DFT results

With r2SCAN+rVV10, we obtain for the (001) surface of Li2CaSnS4 (I-42m) a surface formation energy of 0.54 J/m2.
With r2SCAN meta-GGA, we obtain for NO5Sc6 (P-3m1, trigonal) a logarithmic average phonon frequency ω_log in r2SCAN of 18.5 meV, a London penetration depth λL in the clean limit of 52 nm, a r2SCAN superconducting coherence length in the clean limit of 27 nm, a Fermi-surface variation of the superconducting energy gap Δ calculated with r2SCAN of 57 % and an electron–phonon coupling constant times mean square phonon energy in r2SCAN of 819 meV².
With HSE06 hybrid DFT, we obtain for As3Ga7GeS4 (Pm, monoclinic) a calculated band gap of 1.41 eV.
With r2SCAN meta-GGA, we obtain for HfIn3O6 (R-3, rhombohedral) a volume per atom of 13.6 A^3/atom.